Relaxed structures from a DFT study of an O vacancy in amorphous In-Ga-Zn oxide (In:Ga:Zn = 1:4:1)

They can include metastable forms and reference structures, such as a clean host or a free molecule. Learned potentials proposed many of the starting structures, and made any amorphous part.

A periodic cell (Ga48In12O101Zn12, charge +2), relaxed in r2SCAN:
173
Lattice="13.0809 0 0 0 13.0809 0 0 0 13.0809" pbc="T T T"
Ga 7.55 8.542 0.044
Zn 3.614 0.517 0.15
Ga 1.26 10.905 0.141
O 1.907 12.633 0.109
O 4.338 8.561 0.213
O 9.12 1.873 0.519
O 9.315 8.458 0.566
O 1.473 7.119 0.752
O 3.573 3.612 1.001
Zn 6.246 11.762 1.035
O 0.044 1.799 1.066
Ga 4.966 4.819 1.084
O 7.853 12.818 1.061
In 6.929 1.967 1.3
O 6.579 4.074 1.331
O 9.359 5.208 1.265
O 11.889 8.382 1.361
O 12.548 5.693 1.547
Ga 11.246 12.082 1.497
Ga 1.105 0.344 1.602
O 13.026 11.763 1.575
O 1.861 10.043 1.708
Ga 4.934 8.077 1.857
O 6.74 8.454 1.892
O 4.593 11.773 2.012
O 2.984 1.087 2.052
Ga 10.964 5.006 2.141
Ga 10.264 8.96 2.086
Ga 9.843 1.941 2.241
O 4.554 6.277 2.184
Ga 0.336 7.322 2.195
O 10.331 10.749 2.343
O 11.207 3.152 2.394
Ga 2.906 2.896 2.539
O 10.388 0.255 2.57
Zn 7.908 4.63 2.558
Zn 8.824 12.029 2.644
Ga 3.311 10.626 2.683
O 5.845 1.085 2.838
Ga 12.846 2.449 2.987
O 8.319 2.602 2.981
O 1.244 3.518 3.021
Zn 0.283 10.232 2.973
O 4.171 9.077 3.248
Ga 4.32 0.121 3.364
O 0.471 0.746 3.372
Ga 7.497 9.084 3.447
O 9.227 8.437 3.495
O 7.524 10.95 3.547
O 1.805 6.39 3.583
Ga 3.547 5.766 3.673
O 0.143 8.389 3.684
O 3.806 3.911 3.842
O 10.725 5.538 3.897
O 2.788 11.988 3.894
O 7.686 5.688 4.075
Zn 7.105 1.615 4.236
Zn 9.262 6.758 4.409
Zn 0.923 4.697 4.487
O 0.147 11.198 4.66
Ga 1.241 12.725 4.665
O 3.824 1.267 4.886
O 12.411 3.292 4.868
O 6.334 3.188 5.019
O 6.632 8.562 5.007
O 4.407 6.479 5.135
Ga 1.091 7.579 5.101
O 5.428 12.246 5.051
O 8.18 0.279 5.181
Ga 7.161 11.716 5.207
Ga 10.892 4.35 5.311
In 4.5 8.591 5.279
Ga 4.555 2.907 5.41
Ga 7.399 4.595 5.49
O 0.828 5.918 5.922
O 2.482 8.58 5.851
O 9.142 4.233 6.059
O 1.154 0.649 6.21
Ga 0.073 10.309 6.249
Ga 4.587 0.196 6.317
O 9.036 7.367 6.283
O 7.937 10.509 6.445
Ga 7.695 8.638 6.537
Ga 9.18 1.029 6.555
O 10.608 2.223 6.592
In 12.732 2.077 6.671
O 3.676 4.034 6.662
O 0.052 8.496 6.654
O 11.387 5.404 6.806
Ga 4.59 5.637 6.751
O 6.415 5.261 6.916
O 4.749 9.731 7.023
O 5.168 1.758 7.098
O 1.428 11.13 7.197
O 11.716 10.6 7.395
Ga 10.122 6.554 7.535
Ga 3.227 10.646 7.513
O 3.53 12.457 7.543
Ga 0.133 5.45 7.59
O 9.716 12.661 7.551
O 8.202 2.176 7.709
O 0.65 3.65 7.656
Zn 1.844 8.231 7.732
Ga 9.579 3.492 7.822
Ga 8.255 11.575 7.939
O 6.823 12.669 7.875
Ga 1.654 12.927 7.92
O 4.271 6.753 8.143
O 12.459 0.585 8.194
Ga 6.581 1.371 8.223
O 7.009 8.078 8.184
Ga 11.37 12.148 8.201
In 2.62 3.267 8.294
Zn 11.987 8.903 8.341
O 9.192 5.299 8.621
In 7.215 6.047 8.638
O 1.603 6.489 8.575
O 10.322 7.987 8.708
O 2.079 1.408 8.91
In 5.042 8.723 8.908
O 2.832 9.523 8.976
O 12.302 5.994 9.184
O 10.744 3.229 9.282
O 8.719 10.517 9.329
Ga 3.243 6.267 9.703
O 0.322 8.858 9.681
O 1.579 12.137 9.82
O 3.25 4.39 9.914
In 11.475 1.33 9.982
O 6.168 1.77 9.953
Ga 9.363 8.87 10
O 11.24 12.229 10.023
Ga 0.488 7.035 10.165
O 5.395 10.346 10.19
O 6.439 5.146 10.269
Ga 1.45 10.285 10.3
In 10.918 5.047 10.41
O 4.637 7.436 10.573
Ga 1.76 0.753 10.658
In 7.306 10.687 10.882
Zn 6.716 3.355 11.05
O 2.077 6.753 11.133
O 7.924 8.66 11.128
O 10.723 9.45 11.145
O 9.821 1.277 11.242
O 0.116 1.527 11.165
O 7.665 12.672 11.348
Ga 6.075 0.584 11.387
Ga 5.735 6.33 11.507
Ga 11.422 11.138 11.453
O 9.843 6.426 11.562
O 2.997 1.649 11.705
O 8.468 4.044 11.73
O 12.527 6.602 11.744
O 0.062 10.673 11.838
In 3.137 3.72 11.949
O 2.47 9.976 11.9
O 11.409 3.653 12.133
In 4.543 10.308 12.085
Ga 9.751 2.841 12.167
O 4.973 12.473 12.343
O 1.106 4.135 12.449
O 4.602 5.208 12.397
O 6.129 2.054 12.492
In 11.063 7.902 12.522
Ga 9.004 0.11 12.569
Ga 12.995 2.721 12.566
Zn 2.674 7.946 12.55
Ga 8.605 5.637 12.69
O 7.053 6.696 12.786
O 10.536 12.088 12.836
O 6.634 10.212 12.891
Ga 0.529 5.777 13.005

A periodic cell (Ga48In12O101Zn12, charge +2), relaxed in HSE06:
173
Lattice="13.0809 0 0 0 13.0809 0 0 0 13.0809" pbc="T T T"
Ga 7.546 8.536 0.03
Zn 3.607 0.521 0.121
Ga 1.265 10.927 0.139
O 1.908 12.648 0.127
O 4.317 8.572 0.217
O 9.128 1.856 0.521
O 9.306 8.446 0.558
O 1.45 7.114 0.764
O 3.538 3.638 1
Zn 6.236 11.759 1.001
O 0.049 1.809 1.067
Ga 4.951 4.816 1.085
O 7.853 12.803 1.052
In 6.931 1.964 1.308
O 9.353 5.201 1.277
O 6.548 4.056 1.358
O 11.862 8.365 1.351
Ga 11.251 12.078 1.494
Ga 1.106 0.358 1.607
O 12.524 5.692 1.554
O 13.027 11.774 1.573
O 1.869 10.07 1.706
Ga 4.926 8.081 1.852
O 6.73 8.458 1.883
O 4.598 11.784 2.013
O 2.987 1.105 2.054
Ga 10.247 8.953 2.075
Ga 9.844 1.925 2.24
Ga 10.951 4.99 2.16
O 4.547 6.279 2.18
Ga 0.288 7.333 2.177
O 10.334 10.738 2.318
O 11.203 3.139 2.41
Ga 2.895 2.909 2.539
O 10.388 0.242 2.566
Zn 7.894 4.621 2.561
Zn 8.825 12.008 2.621
Ga 3.322 10.641 2.681
O 5.852 1.083 2.835
Ga 12.845 2.45 2.998
O 8.319 2.587 2.968
O 1.238 3.513 3.036
Zn 0.303 10.242 2.979
O 4.176 9.088 3.244
Ga 4.317 0.137 3.349
O 0.474 0.752 3.374
Ga 7.489 9.074 3.443
O 9.216 8.422 3.478
O 1.816 6.371 3.61
O 7.547 10.934 3.556
Ga 3.555 5.761 3.679
O 0.154 8.385 3.67
O 3.8 3.907 3.847
O 10.72 5.519 3.913
O 2.792 12.004 3.887
O 7.693 5.679 4.083
Zn 7.105 1.617 4.237
Zn 9.265 6.756 4.418
Zn 0.911 4.705 4.496
O 0.16 11.208 4.659
Ga 1.246 12.734 4.667
O 3.845 1.259 4.894
O 12.408 3.29 4.884
O 6.335 3.194 5.019
O 6.626 8.563 5.005
O 4.415 6.474 5.139
Ga 1.099 7.572 5.086
O 5.452 12.236 5.058
O 8.179 0.287 5.199
Ga 7.182 11.712 5.201
Ga 10.888 4.342 5.335
In 4.497 8.581 5.267
Ga 4.562 2.902 5.413
Ga 7.395 4.597 5.498
O 2.49 8.56 5.834
O 0.792 5.934 5.93
O 9.133 4.235 6.073
O 1.135 0.644 6.222
Ga 4.627 0.193 6.312
O 9.039 7.384 6.287
Ga 0.102 10.329 6.251
O 7.933 10.503 6.448
Ga 7.682 8.635 6.535
Ga 9.19 1.033 6.562
O 10.605 2.242 6.586
O 0.066 8.522 6.647
In 12.728 2.085 6.683
O 3.689 4.019 6.678
O 11.371 5.406 6.828
Ga 4.587 5.633 6.753
O 6.408 5.26 6.921
O 4.745 9.696 7.021
O 5.212 1.747 7.087
O 1.485 11.146 7.155
O 11.769 10.639 7.411
Ga 10.109 6.565 7.542
Ga 3.26 10.648 7.522
O 3.576 12.457 7.548
O 9.725 12.648 7.528
Ga 0.12 5.461 7.6
O 8.219 2.166 7.729
O 0.644 3.662 7.652
Zn 1.854 8.229 7.715
Ga 9.573 3.5 7.829
Ga 8.268 11.571 7.932
O 6.84 12.661 7.911
Ga 1.722 12.929 7.9
O 4.241 6.746 8.137
O 12.404 0.641 8.208
Ga 6.598 1.361 8.236
O 6.993 8.051 8.172
Ga 11.377 12.176 8.206
In 2.597 3.295 8.297
Zn 12.004 8.92 8.324
O 9.179 5.313 8.617
In 7.211 6.033 8.634
O 1.588 6.502 8.581
O 10.339 8 8.706
O 2.091 1.423 8.884
In 5.04 8.696 8.9
O 2.83 9.53 8.968
O 12.308 5.985 9.209
O 10.72 3.24 9.3
O 8.714 10.515 9.326
Ga 3.227 6.272 9.707
O 0.321 8.873 9.69
O 1.589 12.155 9.794
O 3.219 4.397 9.92
In 11.456 1.344 9.994
O 6.176 1.751 9.963
Ga 9.389 8.893 9.997
O 11.24 12.241 10.026
Ga 0.485 7.053 10.171
O 5.399 10.306 10.187
O 6.448 5.13 10.258
Ga 1.454 10.299 10.294
In 10.93 5.039 10.416
Ga 1.748 0.777 10.625
O 4.65 7.408 10.557
In 7.299 10.668 10.868
Zn 6.716 3.337 11.054
O 2.075 6.777 11.131
O 7.957 8.669 11.125
O 9.806 1.274 11.242
O 0.11 1.541 11.151
O 10.736 9.457 11.159
Ga 6.091 0.565 11.391
O 7.665 12.639 11.359
Ga 5.737 6.301 11.495
Ga 11.433 11.15 11.451
O 9.862 6.393 11.58
O 2.973 1.667 11.691
O 8.453 4.032 11.763
O 12.531 6.625 11.756
O 0.077 10.71 11.829
O 2.471 9.996 11.893
In 3.112 3.73 11.951
O 11.4 3.635 12.125
In 4.54 10.291 12.066
Ga 9.741 2.832 12.171
O 4.967 12.458 12.323
O 4.616 5.173 12.388
O 6.144 2.023 12.504
O 1.088 4.144 12.45
In 11.046 7.898 12.515
Ga 9.004 0.098 12.57
Ga 12.992 2.718 12.565
Zn 2.644 7.959 12.569
Ga 8.609 5.63 12.7
O 7.06 6.694 12.761
O 10.544 12.093 12.834
O 6.618 10.193 12.87
Ga 0.504 5.777 13.016

A periodic cell (Ga48In12O102Zn12), relaxed in r2SCAN:
174
Lattice="13.0809 0 0 0 13.0809 0 0 0 13.0809" pbc="T T T"
O 4.446 8.416 0.081
Ga 1.311 10.956 0.164
O 2.064 12.639 0.298
O 9.002 1.918 0.542
O 9.362 8.481 0.6
O 1.478 7.142 0.741
O 3.413 3.751 1.013
O 0.137 1.845 1.091
Ga 4.953 4.75 1.05
O 4.646 11.304 1.175
O 7.938 12.812 1.234
O 9.296 5.166 1.258
In 6.818 1.79 1.423
O 6.506 3.902 1.37
O 11.917 8.468 1.355
Zn 6.535 11.5 1.365
O 12.502 5.763 1.517
Ga 11.307 12.111 1.52
O 0.006 11.802 1.62
Ga 1.218 0.391 1.715
O 1.903 9.985 1.667
Ga 4.994 8.003 1.756
O 6.799 8.385 1.845
Ga 10.926 5.062 2.119
Ga 10.303 9.037 2.112
Ga 9.796 1.983 2.232
O 4.605 6.223 2.153
Ga 0.333 7.38 2.168
O 2.961 1.204 2.266
O 11.162 3.206 2.348
Ga 3.497 10.608 2.426
O 10.365 10.824 2.433
O 10.509 0.359 2.541
Zn 7.853 4.548 2.539
Ga 2.824 3.013 2.565
Ga 12.781 2.497 2.949
Zn 8.954 12.171 2.884
O 5.825 0.861 3.015
Zn 0.476 10.275 2.996
O 8.273 2.539 3.056
O 1.158 3.594 3.077
O 4.281 9.047 3.13
O 0.407 0.832 3.384
Ga 7.492 9.054 3.391
O 7.428 10.945 3.405
O 9.243 8.488 3.51
Ga 4.135 0.317 3.569
Ga 3.552 5.8 3.641
O 1.81 6.411 3.562
O 0.154 8.414 3.683
O 3.171 11.862 3.674
O 3.811 3.941 3.873
O 10.653 5.608 3.863
O 7.644 5.662 4.032
Zn 7.11 1.513 4.352
Zn 9.179 6.792 4.41
Zn 0.858 4.716 4.56
O 0.14 11.145 4.673
O 8.455 0.099 4.903
O 12.291 3.398 4.916
Ga 0.211 12.956 4.92
O 6.654 8.661 4.995
O 3.858 1.314 5.136
O 6.369 3.119 5.127
O 4.41 6.569 5.073
Ga 1.127 7.592 5.062
Ga 7.215 11.664 5.137
In 4.497 8.694 5.193
Ga 10.827 4.49 5.336
O 5.606 12.388 5.296
O 11.626 0.438 5.466
Ga 4.557 2.978 5.495
Ga 7.372 4.615 5.491
O 2.49 8.639 5.777
Ga 9.915 0.645 5.989
O 0.92 5.962 5.952
O 9.102 4.376 6.126
O 1.115 0.761 6.281
O 9.01 7.427 6.29
Ga 0.179 10.294 6.287
Ga 7.697 8.731 6.54
O 7.961 10.602 6.476
Ga 4.746 0.288 6.556
In 12.548 2.117 6.718
O 3.65 4.145 6.658
O 11.428 5.614 6.722
Ga 4.547 5.762 6.71
O 0.117 8.499 6.705
O 10.349 2.291 6.78
O 6.37 5.404 6.842
O 4.76 9.76 6.992
O 1.516 11.195 7.155
O 5.136 1.921 7.317
O 11.836 10.674 7.433
Ga 10.188 6.7 7.545
Ga 3.278 10.703 7.525
O 9.747 12.7 7.522
Ga 0.112 5.528 7.592
O 0.572 3.713 7.653
Zn 2 8.183 7.67
O 3.608 12.501 7.666
Ga 9.465 3.526 7.913
Ga 1.726 12.992 7.873
O 4.082 6.903 8.033
Ga 8.238 11.753 7.953
O 6.874 12.934 7.986
O 6.987 8.152 8.147
In 2.557 3.317 8.246
Ga 11.405 12.212 8.22
O 12.393 0.698 8.304
Ga 6.58 1.608 8.419
Zn 12.081 8.986 8.39
O 7.809 2.999 8.498
In 7.33 6.135 8.511
O 1.554 6.524 8.601
O 10.34 8.187 8.646
O 9.305 5.463 8.651
O 2.085 1.461 8.898
In 5.024 8.722 8.911
O 2.837 9.547 8.952
O 12.243 6.106 9.168
O 10.726 3.299 9.346
O 8.656 10.642 9.329
Ga 3.206 6.276 9.693
O 0.328 8.927 9.786
O 1.544 12.176 9.779
O 3.23 4.413 9.867
In 11.403 1.377 10.03
Ga 9.402 9.025 9.973
O 11.152 12.254 10.036
O 6.118 1.884 10.202
O 6.548 5.313 10.162
Ga 0.477 7.094 10.172
O 5.419 10.167 10.297
Ga 1.508 10.339 10.314
Zn 7.175 3.498 10.384
In 10.927 5.095 10.433
O 4.604 7.338 10.497
Ga 1.72 0.787 10.613
In 7.271 10.728 10.905
O 2.051 6.747 11.148
O 8.005 8.686 11.097
O 0.06 1.503 11.189
O 10.756 9.523 11.164
O 9.776 1.283 11.309
Ga 5.94 0.557 11.444
Ga 5.74 6.319 11.472
Ga 11.452 11.216 11.477
O 7.587 12.71 11.503
O 9.871 6.443 11.621
O 4.594 12.427 11.599
O 2.812 1.718 11.747
O 8.495 4.058 11.705
O 12.515 6.639 11.739
In 3.119 3.739 11.912
O 2.473 9.976 11.92
O 0.1 10.832 11.863
Ga 9.751 2.855 12.22
O 11.409 3.649 12.192
In 4.569 10.413 12.249
O 4.688 5.105 12.343
O 1.075 4.177 12.39
Zn 2.683 7.985 12.523
In 11.073 7.955 12.525
Ga 13.027 2.72 12.573
Ga 8.974 0.11 12.659
Ga 8.597 5.642 12.673
O 7.063 6.701 12.753
O 6.813 10.221 12.923
O 10.545 12.117 12.884
O 5.503 1.45 13.004
Ga 0.533 5.81 12.984
Zn 3.752 0.47 13.063
Ga 7.624 8.539 13.059
